Computed values

Within binary-encounter-Bethe (BEB) theory on G0W0 levels//ωB97X-D3(BJ), gaseous Fe(iPr-amd) (name: (N,N'-diisopropylacetamidinato)iron) (remark: not checked against measurements; a ground state's spin is unsure) is found to have a 8 eV total electron ionisation (EI) cross-section of 0.540 Å², a 10 eV total electron ionisation (EI) cross-section of 1.47 Å², a 12 eV total electron ionisation (EI) cross-section of 2.55 Å², a 15 eV total electron ionisation (EI) cross-section of 5.44 Å², a 20 eV total electron ionisation (EI) cross-section of 11.8 Å² and a 30 eV total electron ionisation (EI) cross-section of 21.2 Å².
gaseous Ni(NMe2)2 (name: bis(dimethylamido)nickel) was studied in binary-encounter-Bethe (BEB) theory on G0W0 levels//ωB97X-D3(BJ) (remark: not checked against measurements; a ground state's spin is unsure), where its 8 eV total electron ionisation (EI) cross-section equals 0.122 Å², its 10 eV total electron ionisation (EI) cross-section equals 0.751 Å², its 12 eV total electron ionisation (EI) cross-section equals 1.67 Å², its 15 eV total electron ionisation (EI) cross-section equals 3.60 Å², its 20 eV total electron ionisation (EI) cross-section equals 8.01 Å² and its 30 eV total electron ionisation (EI) cross-section equals 14.4 Å².
gaseous AsH(NEt2)2 (name: bis(diethylamino)arsine) was studied in binary-encounter-Bethe (BEB) theory on Hartree-Fock orbitals with an ωB97M-V threshold (remark: not checked against measurements), where its 8 eV total electron ionisation (EI) cross-section equals 0.0696 Å², its 10 eV total electron ionisation (EI) cross-section equals 0.543 Å², its 12 eV total electron ionisation (EI) cross-section equals 1.48 Å², its 15 eV total electron ionisation (EI) cross-section equals 3.80 Å², its 20 eV total electron ionisation (EI) cross-section equals 10.1 Å² and its 30 eV total electron ionisation (EI) cross-section equals 19.7 Å².
Within binary-encounter-Bethe (BEB) theory on G0W0 levels//ωB97X-D3(BJ), gaseous WO(NMe2)2 (name: bis(dimethylamido)oxotungsten) (remark: not checked against measurements) is found to have a 8 eV total electron ionisation (EI) cross-section of 0.658 Å², a 10 eV total electron ionisation (EI) cross-section of 1.55 Å², a 12 eV total electron ionisation (EI) cross-section of 2.79 Å², a 15 eV total electron ionisation (EI) cross-section of 5.26 Å², a 20 eV total electron ionisation (EI) cross-section of 10.4 Å² and a 30 eV total electron ionisation (EI) cross-section of 17.7 Å².
gaseous Zn(nBu) (name: butylzinc) was studied in binary-encounter-Bethe (BEB) theory on G0W0 levels//ωB97X-D3(BJ) (remark: not checked against measurements), where its 8 eV total electron ionisation (EI) cross-section equals 0.185 Å², its 10 eV total electron ionisation (EI) cross-section equals 0.582 Å², its 12 eV total electron ionisation (EI) cross-section equals 1.18 Å², its 15 eV total electron ionisation (EI) cross-section equals 2.92 Å², its 20 eV total electron ionisation (EI) cross-section equals 6.17 Å² and its 30 eV total electron ionisation (EI) cross-section equals 10.8 Å².
Within binary-encounter-Bethe (BEB) theory on Hartree-Fock orbitals with an ωB97M-V threshold, gaseous Ru(chd)(CO) (name: carbonyl(1,3-cyclohexadiene)ruthenium) (remark: not checked against measurements) is found to have a 8 eV total electron ionisation (EI) cross-section of 0.107 Å².
Within binary-encounter-Bethe (BEB) theory on G0W0 levels//ωB97X-D3(BJ), gaseous W(C2H4)(CO)4 (name: tetracarbonyl(ethylene)tungsten) (remark: not checked against measurements) is found to have a 8 eV total electron ionisation (EI) cross-section of 0.0507 Å², a 10 eV total electron ionisation (EI) cross-section of 1.05 Å², a 12 eV total electron ionisation (EI) cross-section of 2.17 Å², a 15 eV total electron ionisation (EI) cross-section of 3.93 Å², a 20 eV total electron ionisation (EI) cross-section of 8.59 Å² and a 30 eV total electron ionisation (EI) cross-section of 15.9 Å².
Within binary-encounter-Bethe (BEB) theory on G0W0 levels//ωB97X-D3(BJ), gaseous Ru(dmbd)(CO)2 (name: dicarbonyl(2,3-dimethylbutadiene)ruthenium) (remark: not checked against measurements) is found to have a 8 eV total electron ionisation (EI) cross-section of 0.00906 Å², a 10 eV total electron ionisation (EI) cross-section of 0.912 Å², a 12 eV total electron ionisation (EI) cross-section of 2.35 Å², a 15 eV total electron ionisation (EI) cross-section of 4.96 Å², a 20 eV total electron ionisation (EI) cross-section of 11.1 Å² and a 30 eV total electron ionisation (EI) cross-section of 20.0 Å².
Within binary-encounter-Bethe (BEB) theory on G0W0 levels//ωB97X-D3(BJ), gaseous Co(acac)(CO) (name: (acetylacetonato)(carbonyl)cobalt) (remark: not checked against measurements) is found to have a 8 eV total electron ionisation (EI) cross-section of 0.0105 Å², a 10 eV total electron ionisation (EI) cross-section of 0.490 Å², a 12 eV total electron ionisation (EI) cross-section of 1.32 Å², a 15 eV total electron ionisation (EI) cross-section of 3.03 Å², a 20 eV total electron ionisation (EI) cross-section of 7.43 Å² and a 30 eV total electron ionisation (EI) cross-section of 14.3 Å².
Within binary-encounter-Bethe (BEB) theory on G0W0 levels//ωB97X-D3(BJ), gaseous RhCp(NH3) (name: ammine(cyclopentadienyl)rhodium) (remark: not checked against measurements) is found to have a 8 eV total electron ionisation (EI) cross-section of 1.05 Å², a 10 eV total electron ionisation (EI) cross-section of 2.97 Å², a 12 eV total electron ionisation (EI) cross-section of 4.90 Å², a 15 eV total electron ionisation (EI) cross-section of 8.20 Å², a 20 eV total electron ionisation (EI) cross-section of 13.2 Å² and a 30 eV total electron ionisation (EI) cross-section of 20.1 Å².